First-principles data

Within r²SCAN, BaMg13 (Fm-3c) is found to have a density of states at the Fermi level of 0.29 per eV per atom.
Within r²SCAN, PdBaAsO6 (P312) is found to have a cell volume per atom of 14.4 Å3/atom.